r2SCAN+SOC run on ordered Sn₀.₃Ge₀.₇ in Imm2, neutral Sn vacancy (VSn) (site 3 of 3), 30-atom cell, Sn-rich growth conditions (remark: doubtful: it includes the strain energy of another functional's geometry) finished: formation energy E_f = 2.7 eV
PBEsol run on ordered Hf₀.₅Ti₀.₅NbO₄ in C2, neutral O vacancy (VO) (next to 1 Hf and 2 Nb), 36-atom supercell, elemental reference states (remark: doubtful) finished: formation energy E_f = 5.7 eV
r²SCAN run on Ba2Mg3Al in R-3m, neutral Mg-on-Ba antisite, 24-atom cell, from the pure elements finished: formation energy E_f = 0.9 eV
rVV10 run on ordered Hf₀.₇₅Zr₀.₂₅S₁.₅Se₀.₅ in P3m1, neutral S vacancy (VS) (site 5 of 6), 36-atom supercell, elemental reference states finished: formation energy E_f = 4.2 eV
AM05 run on Ca₆GeO₈ in Fm3̄m, neutral interstitial Li (Liᵢ), 30-atom supercell, elemental reference states (remark: doubtful: it includes the strain energy of another functional's geometry) finished: formation energy E_f = -0.2 eV
SevenNet-l3i5 (machine-learned potential) run on HfZrSnN in P6̄m2, neutral Zr self-interstitial (Zrᵢ), 32-atom supercell, elemental reference states finished: formation energy E_f = 4.3 eV
PBEsol run on Fe₃RhSb₈ in P2/m, neutral Fe vacancy (VFe) (site 1 of 2), 24-atom supercell, elemental reference states finished: formation energy E_f = 1.2 eV
SevenNet-0 (machine-learned potential) run on Cr₂AgS₄ in I4₁/amd, neutral Ag self-interstitial (Agᵢ), 28-atom supercell, elemental reference states finished: formation energy E_f = 1.1 eV
PBEsol run on YZnIn₂ in P4/mmm, neutral In vacancy (VIn), 32-atom supercell, elemental reference states finished: formation energy E_f = 1.7 eV
HSE06 run on Ca₃Rh₈In in Cm, neutral Ca on the Rh site (CaRh) (site 4 of 4), 36-atom supercell, elemental reference states (remark: doubtful: it includes the strain energy of another functional's geometry) finished: formation energy E_f = 1.1 eV
MACE-MPA-0 (machine-learned potential) run on Hf₂WCr₃ in R3̄m, neutral Cr vacancy (VCr), 24-atom supercell, elemental reference states finished: formation energy E_f = 2.7 eV
PBEsol run on La2Pt3InGe4 in P-4m2, neutral Ge-on-Pt antisite (5-fold site), 30-atom cell, from the pure elements finished: formation energy E_f = 1.8 eV